First-principles data

r²SCAN+rVV10 predicts that Ga2Se3 in C2/m, #12 has a mean electron mass of 0.32 electron masses.

r²SCAN gives the 121Sb Mössbauer parameters of Zr6Ti4Al3Sb3 in P-62m, #189 an isomer shift against InSb (Sb) of 2.30 mm/s, a quadrupole coupling (Sb) of -4.46 mm/s, a field gradient Vzz (Sb) of 10.2 ×10²¹ V/m² and a field gradient's asymmetry (Sb) of 0.06.

r²SCAN+rVV10 predicts that Mg3GaBi2 in C2/m, #12 has a mean Bader charge (Mg) of 1.52 e, a mean Bader charge (Ga) of -0.98 e and a mean Bader charge (Bi) of -1.79 e.

r²SCAN+rVV10 predicts that MgPaBr6 in C2/m, #12 has an electron mass within layers of 6.2 m_e, an electron density of states mass of 11 m_e, an effective density of conduction states at 300 K of 9.1e+20 per cm³, a distance to the next conduction band of its spin of 0.02 eV, a distance to the conduction bottom of the other spin of 0.47 eV and a hole density of states mass of 22 m_e.